{"compound": "Fr2MnCl6", "space_group": "Fm-3m", "method": "LAK", "largest spin moment on one atom [μB]": 3.109}
{"compound": "WTiS2Te2", "space_group": "P-6m2", "system": "+2% [11-20] uniaxial strain", "method": "HSE06 hybrid DFT", "largest spin moment on one atom [μB]": 0.078}